Simulation summary

C24H10F24N10Ir2 in P-1 was studied in rVV10, where its formation energy equals -0.7 eV per atom. Within DFT (LDA), Mg3FeO4 in Cmmm (remark: not the ground state; doubtful: it includes the strain energy of another functional's geometry) is found to have a formation energy of -2.5 eV per atom.